With DFT (PBEsol), we obtain for TiCo<sub>5</sub> in No. 8 a lowest optical phonon frequency at Γ (imaginary shown as negative) of 115.7 cm^-1. With DFT (PBEsol), we obtain for Ba<sub>2</sub>CaNAs in No. 123 (on the lattice of Sr2CaNAs) a density of states within about 0.2 eV of the Fermi energy of 0.266 states/eV per atom. Calculations on C<sub>9</sub>H<sub>9</sub>NO<sub>2</sub> in No. 2 (+2.4% biaxial strain in the (001) plane, other dimensions held) with rVV10 yield a total energy per atom referenced to zero strain of 1.033 meV/atom and a ⟨σ<sub>∥</sub>⟩ (tension positive) of 0.716 GPa. Calculations on Rb2UBr6 in Fm-3m (+4.5% biaxial strain in the (001) plane) with HSE06 hybrid DFT yield a net spin moment of 0.22 Bohr magnetons per atom.